Calculated properties

formula, symmetry, theory, Bi EFG V_zz [10²¹ V/m²], η_Q(Bi), highest pure quadrupole resonance frequency of bismuth-209 [MHz]
SrCa3Bi2O2, Fmm2, r²SCAN, 108.92, 0.04, 185.2